{"formula": "Zr5SnGe2", "sg": "Fmmm, #69", "case": "Ga_{Sn}, 1 in 4", "xc": "WC", "remark": "doubtful: it includes the strain energy of another functional's geometry", "energy of substitution [eV]": 0.43}
{"formula": "Mo3Te4", "sg": "R-3, #148", "case": "Cu_{Mo}, 1 in 12", "xc": "DFT-r2SCAN", "energy of substitution [eV]": 1.26}